| formula | space group | system | theory | remark | result | observed |
|---|---|---|---|---|---|---|
| In2CoSn | P63/mmc | - | WC | doubtful: it includes the strain energy of another functional's geometry | E_form 0.2 eV atom⁻¹ | - |
| Ta5MgO12 | C2, monoclinic | - | PBEsol | - | E_form -2.6 eV atom⁻¹ | - |
| NiMo4Ru | P3m1, trigonal | - | SOGGA | - | volume 14 Å^3/atom | - |
| Ir5Au | Cmmm | - | r2SCAN | - | volume 15 Å^3/atom | - |
| Pd2USi2 | I4/mmm, tetragonal | +2.4% equibiaxial strain in (001) | LDA (VWN) | - | density of electronic states g(E) within roughly 0.4 eV on either side of the Fermi level 1.614 states/eV per atom; maximum local spin moment 1.853 μ_B | unstrained Pd2USi2 (ThCr2Si2 type, I4/mmm): ordered moment = 1.9 μB (for U, 8 K, elastic neutron scattering) |
| Pt4Rh5 | I4/mmm, tetragonal | uniaxially strained by +0.75% along [110] | SevenNet-l3i5 (machine-learned potential) | - | total energy per atom referenced to zero strain 0.346 meV atom⁻¹; σ_uniaxial (tensile > 0) 1.001 GPa | - |
| Ni3Pd2Cu | P-3m1 | at 3 GPa | vdW-DF-C09 | - | magnetic moment 0.4 μB per atom | - |
| Co3Pt2PdNi2 | Pmmm | -1.2% uniaxial strain along [001] | PBEsol | - | magnetic moment 1.0 μB per atom | - |
| Ba3Gd2Se6 | I4/mmm | - | MACE-MPA-0 (machine-learned potential) | - | E_form -1.9 eV atom⁻¹ | - |
| MgSe2 | P63/mmc, hexagonal | - | LDA (VWN) | doubtful: the cell's symmetry or starting geometry may have kept it from a lower structure | density of electronic states g(E) within roughly 0.2 eV on either side of the Fermi level 0.621 states/eV per atom | - |
| SnCu2BeSe4 | Ama2, orthorhombic | - | LDA | doubtful: it includes the strain energy of another functional's geometry | energy difference ΔE with respect to the I-4 ordered configuration 69.63 meV atom⁻¹ | - |
| Nb7C2N5 | Immm, orthorhombic | +1% equibiaxial strain in (010) | r2SCAN | - | lattice parameter a 3.154 Å; lattice parameter b 4.375 Å; c lattice constant 22.45 Å; volumetric mass density 7.981 g/cm^3; ⟨dNN⟩ 2.190 Å; min. N–1NN distance 2.187 Å | - |